Calculated properties

At the r2SCAN+rVV10 level, a neutral K vacancy defect (site 2 of 3) in rhombohedral Cl1 F4 K5 [R-3m] (40-atom cell) shows a net spin moment of the cell of 1 μB and a largest spin moment on one atom of 0.283 μB.
According to DFT-r2SCAN, a Cu atom occupying a Sn lattice site (6-fold site) in monoclinic Sn3O4 (tritin tetroxide) [P21/c] (1 in 12) (remark: doubtful: the moment doesn't fit the electron count, so bands are partly filled on this k-mesh) has a net spin moment of the cell of 1.802 μB and a largest spin moment on one atom of 0.993 μB.
At the PBEsol+SOC level, a Mg atom occupying a Bi lattice site in trigonal Bi2 O6 Sr1 [P-31m] (1 in 6) shows a net spin moment of the cell of 3 μB, a largest spin moment on one atom of 0.391 μB and a largest orbital moment on one atom, in size of 0.001 μB.
At the r2SCAN+D3(BJ) level, a Ti atom occupying a Sc lattice site in tetragonal Ge1 O6 Sc1 Ta1 [P42nm] (1 in 4) shows a net spin moment of the cell of 1 μB and a largest spin moment on one atom of 0.582 μB.
At the DFT-r2SCAN level, Hg substituting for In (site 2 of 3) in Y2FeIn8 [Cmmm] (1 in 24) (remark: doubtful: the cells may be in different spin or electronic states, so their differences needn't come from the stated change) shows a net spin moment of the cell of 6.73 μB.
According to DFT-r2SCAN, Ru substituting for Si in epsilon-FeSi [P213] (1 in 16) (remark: doubtful: the moment doesn't fit the electron count, so bands are partly filled on this k-mesh) has a net spin moment of the cell of 22.7 μB and a largest spin moment on one atom of 2.350 μB.
At the r2SCAN+D3(BJ) level, a Cd atom occupying a Ga lattice site in trigonal Ag1 Ga1 P2 Se6 [P-31c] (1 in 4) shows a net spin moment of the cell of 0.998 μB and a largest spin moment on one atom of 0.141 μB.
At the DFT-r2SCAN level, a C atom occupying a N lattice site (next to 1 In, 3 Sc and 2 Y) in orthorhombic In3 N8 Sc3 Y2 [Cmm2] (1 in 16) shows a net spin moment of the cell of 1 μB and a largest spin moment on one atom of 0.544 μB.
At the DFT-PBEsol level, a neutral Sc vacancy defect (site 1 of 3) in monoclinic N8 Sc5 Y3 [C2/m] (32-atom cell) (remark: doubtful: the moment doesn't fit the electron count, so bands are partly filled on this k-mesh) shows a net spin moment of the cell of 1.342 μB and a largest spin moment on one atom of 0.257 μB.
At the DFT-PBEsol level, an As atom occupying a Te lattice site in monoclinic Cd1 Ga2 Se2 Te2 [C2] (1 in 10) shows a net spin moment of the cell of 0.926 μB and a largest spin moment on one atom of 0.251 μB.
At the DFT-PBEsol level, Cr substituting for Zr in rock-salt ZrN [Fm-3m] (6.25% Cr) (remark: doubtful) shows a net spin moment of the cell of 2.525 μB.
At the DFT-r2SCAN level, a Bi atom occupying a Ta lattice site in hexagonal S8 Ta2 V1 W1 [P-6m2] (1 in 6) (remark: doubtful) shows a net spin moment of the cell of 4.824 μB.